Simulation summary

Formula  Symmetry  System  Functional  Lattice thermal conductivity [W m-1 K-1]  Isotope-pure lattice thermal conductivity (LTC) [W m-1 K-1]  κ$_{lat}$ (grain size 100 nm) [W m-1 K-1]  Lattice thermal diffusivity [mm²/s]  Isochoric volumetric heat capacity [MJ/(m³ K)]  Heat-capacity-weighted phonon–phonon linewidth in per cent of frequency
BaSiN2  Cmce  at 600 K  r2SCAN meta-GGA  4.1  4.2  3.4  1.7  2.42  2.6